formula, functional, remark, result
"Cmcm Sr3Sn2O7(100) on F-43m InP(110), coincidence cell 2", r2SCAN+rVV10, -, work per unit area to separate the interface into two free surfaces 0.554 J/m^2; minimum interfacial distance 2.21 Å; interface dipole Δ -2.01 eV
Pd(111) in contact with wolframite-structured InTaO4(010), r2SCAN+rVV10, this method failed a lab check: a work of adhesion's change between two substrates, reversible work per unit area to separate the interface into two free surfaces 1.35 J/m^2; work of adhesion (capped at twice the metal surface energy) 1.35 J/m^2; Young's contact angle 107 °
"Cmcm SrSn(010) on C2/c SrGeO3(100), coincidence cell 3", r2SCAN+rVV10, this method failed a lab check: work of separation, work per unit area to separate the interface into two free surfaces 0.652 J/m^2
Fm-3m NbN(100) on P6/mmm CoSn(10-10), r2SCAN+rVV10, -, work per unit area to separate the interface into two free surfaces 2.06 J/m^2; minimum interfacial distance 1.88 Å; contact potential difference -1.26 eV